monoclinic InGaZnO₄ (P2/m, monoclinic), technetium on the gallium site, row-ordered Ga/Zn, charge state +3, S = 1/2, approximate Cs symmetry
functional: hybrid DFT (HSE06)
spin population summed over all Ga atoms: 0.01 electrons
spin population summed over all In atoms: 0.01 electrons
spin population summed over all O atoms: 0.28 electrons
spin population summed over all Tc atoms: 0.70 electrons
spin population summed over all Zn atoms: 0.00 electrons